First-principles data

InLi₂SbSe₄(100) surface (I4̄m2, tetragonal), film thickness 13.9 Å by DFT-r2SCAN → DOS within ~0.2 eV of EF 0.032 states/eV per atom
Pt₂Nb(100) surface (Immm, orthorhombic), film thickness 7.0 Å by HSE03+SOC → DOS within ~0.2 eV of EF 0.693 states/eV per atom
VIn₂O₅(001) surface (Cmcm, orthorhombic), film thickness 15.4 Å by DFT-PBEsol → DOS within ~0.2 eV of EF 0.214 states/eV per atom, spin polarization around the Fermi energy 91.66 %, largest atomic spin magnetic moment 1.050 Bohr magnetons
AlAu₄Pd (Amm2, orthorhombic) by vdW-DF-cx → DOS within ~0.2 eV of EF 0.342 states/eV per atom